GaAlB2N4 (P3m1) by DFT-PBEsol → cell volume per atom 8.4 Å³ per atom
Ti2N2O (Cmc21), P substituting for O, 1 in 6 by DFT-r2SCAN → total spin moment per cell 1 Bohr magnetons, maximum local spin moment 0.336 Bohr magnetons
Sn₂CuO₃ (tin copper oxide) (P4/nmm, No. 129) by rev-vdW-DF2 → lattice parameter along the a axis 3.837 Å, cell parameter along the c axis 13.71 Å, mass density 5.741 g/cc, average nearest-neighbor distance 2.151 Å, average interlayer distance d 13.71 Å
Ge2N2O (Cmc21), (010) surface, 8.7 Å film by PBE+D3 → E_vac − E_CBM 4.78 eV